Computed values

When ilmenite-type manganese metastannate (at 12 GPa) is calculated with DFT (r2SCAN), the calculated minimum direct energy gap is 0.746 eV.